Calculations on Ba4PbSn5O15 in P4/mmm (+1% biaxial strain in the (001) plane) with DFT-PBE yield a calculated band-gap energy of 0.33 eV.